Compound, Space group, System, Theory, Remark, Formation enthalpy [eV]
trigonal intermetallic Y3AgIn5, P31m, "neutral indium vacancy (V_In) (9-fold site), 27-atom supercell, elemental reference states", r2SCAN+SOC, doubtful: it includes the strain energy of another functional's geometry, 1.32
TiMoSiC3, P3m1, "neutral Mo vacancy (site 2 of 2), 48-atom cell, from the pure elements", DFT (PBEsol), -, 3.31
rhombohedral CHf3N4Zr2, R3m, "neutral hafnium vacancy (V_Hf) (site 2 of 3), 30-atom supercell, elemental reference states", HSE06 hybrid DFT, doubtful: it includes the strain energy of another functional's geometry, 4.91
hexagonal CaCo3B2 (calcium cobalt boride), P6/mmm, "neutral cobalt vacancy (V_Co), 36-atom supercell, elemental reference states", r2SCAN meta-GGA, -, 2.16
trigonal CCrN3W3, P3m1, "neutral chromium-on-tungsten antisite defect (Cr_W) (site 2 of 3), 32-atom supercell, elemental reference states", HSE06 hybrid DFT, doubtful: it includes the strain energy of another functional's geometry, 0.87
hexagonal HfIr6Si4 (hafnium iridium silicide), P-6m2, "neutral hafnium-on-iridium antisite defect (Hf_Ir) (11-fold site), 33-atom supercell, elemental reference states", vdW-DF-cx, doubtful: it includes the strain energy of another functional's geometry, 0.14
trigonal Ba3Ti2SnO9 (barium titanium tin oxide), P-3m1, "neutral oxygen vacancy (V_O) (next to 1 Sn and 1 Ti), 30-atom supercell, elemental reference states", HSE06 hybrid DFT, doubtful: it includes the strain energy of another functional's geometry, 3.88
monoclinic intermetallic Fe4Co5Ni7, P2/m, "neutral iron-on-nickel antisite defect (Fe_Ni) (site 4 of 4), 32-atom supercell, elemental reference states", r2SCAN+rVV10, doubtful: it includes the strain energy of another functional's geometry, 0.31
rhombohedral ordered Ba0.5Sr0.5Zn, R3m, "neutral barium-on-strontium antisite defect (Ba_Sr), 28-atom supercell, elemental reference states", r2SCAN meta-GGA, -, 0.03
tetragonal intermetallic ZrIn2Ga, P4/mmm, "neutral gallium vacancy (V_Ga), 32-atom supercell, elemental reference states", r2SCAN meta-GGA, -, 0.62
Zr2TiPdTe8, -, "neutral Ti-on-Zr antisite (site 1 of 2) in a sheet, 36-atom cell, from the pure elements", SevenNet-0 (machine-learned potential), -, 0.39
monoclinic ordered Hf1.5Zr0.5CN, C2/m, "neutral hafnium vacancy (V_Hf) (next to 2 C and 4 N), 32-atom supercell, elemental reference states", DFT (PBEsol), -, 4.97
tetragonal ZrPt2Si2 (zirconium platinum silicide), P4/nmm, "neutral interstitial zirconium (Zr_i), 40-atom supercell, elemental reference states", DFT (PBEsol), -, 3.47
monoclinic CLiO2, P21/c, "neutral oxygen vacancy (V_O) (site 2 of 2), 32-atom supercell, elemental reference states", optB86b-vdW, doubtful: it includes the strain energy of another functional's geometry, 5.32
Ga4Se3S, Pmc21, "neutral Ga vacancy (site 2 of 4), 32-atom cell, from the pure elements", PET-OMat-S (machine-learned potential), doubtful: it includes the strain energy of another functional's geometry, 1.93
monoclinic intermetallic TiAu9, C2/m, "neutral gold vacancy (V_Au) (site 2 of 5), 30-atom cell, Au-rich growth conditions", MACE-MPA-0 (machine-learned potential), -, 0.55
Ag5Al, Pmmn, "neutral Ag vacancy (site 1 of 3), 24-atom cell, Al-rich", PET-OMAD-S (machine-learned potential), -, 0.85
tetragonal intermetallic PtAuAl4, P4/mmm, "neutral gold vacancy (V_Au), 24-atom supercell, elemental reference states", r2SCAN meta-GGA, -, 3.13
Mo4S7Te, P3m1, "neutral Mo vacancy (site 3 of 4), 36-atom cell, from the pure elements", r2SCAN+D3(BJ), -, 6.47
rhombohedral ordered Cd0.5Hg0.5S0.25Se0.75, R3m, "neutral selenium vacancy (V_Se) (next to 1 Cd and 3 Hg), 32-atom supercell, elemental reference states", revTPSS, doubtful: it includes the strain energy of another functional's geometry, 1.91
trigonal Hf5TiC6 (hafnium titanium carbide), P-3m1, "neutral carbon vacancy (V_C) (site 3 of 3), 36-atom supercell, elemental reference states", r2SCAN+SOC, doubtful: it includes the strain energy of another functional's geometry, 1.33
tetragonal intermetallic Rh2ZnIn5, P42/m, "neutral carbon interstitial defect (C_i), 32-atom supercell, elemental reference states", PET-OMat-S (machine-learned potential), -, 3.30
triclinic Hf2Ti2N3 (hafnium titanium nitride), P-1, "neutral nitrogen vacancy (V_N) (next to 3 Hf and 3 Ti), 35-atom supercell, elemental reference states", PET-MAD-S 1.6 (machine-learned potential), -, 4.35
rhombohedral ordered Sc0.4In0.6N, R3m, "neutral scandium vacancy (V_Sc) (site 2 of 2), 30-atom supercell, elemental reference states", r2SCAN+D3(BJ)-ATM, -, 10.26
In3Ga5Se5S3, P3m1, "neutral S-on-Se antisite (site 2 of 5), 64-atom cell, from the pure elements", PET-OMat-S+D3(BJ) (machine-learned potential), -, -0.25
trigonal hafnium triiodide, P-31m, "neutral hafnium vacancy (V_Hf), 24-atom cell, I-rich growth conditions", DFT-LDA, doubtful: it includes the strain energy of another functional's geometry, -4.30
BaCaTa2O6, P4/mmm, "neutral Ta vacancy, 40-atom cell, from the pure elements", HSE06 hybrid DFT, doubtful: it includes the strain energy of another functional's geometry, -1.67
monoclinic intermetallic Mg6Pd5Sn, C2/m, "neutral palladium vacancy (V_Pd) (site 3 of 3), 24-atom supercell, elemental reference states", DFT (PBEsol), -, 1.42
cubic Ag4BiSb (silver bismuth antimonide), F-43m, "neutral nitrogen interstitial defect (N_i), 24-atom supercell, elemental reference states", TM, doubtful: it includes the strain energy of another functional's geometry, 2.22
HgMnO3, R-3, "neutral Hg vacancy, 40-atom cell, from the pure elements", HSE06 hybrid DFT, doubtful: it includes the strain energy of another functional's geometry, 3.55
tetragonal Zr2Sb (zirconium antimonide), I4/mmm, "neutral zirconium vacancy (V_Zr) (5-fold site), 30-atom cell, Zr-rich growth conditions", HSE06 hybrid DFT, doubtful: it includes the strain energy of another functional's geometry, 2.46
tetragonal intermetallic Rh4PtAl5, P4/mmm, "neutral rhodium vacancy (V_Rh) (site 1 of 2), 40-atom supercell, elemental reference states", r2SCAN meta-GGA, -, 2.33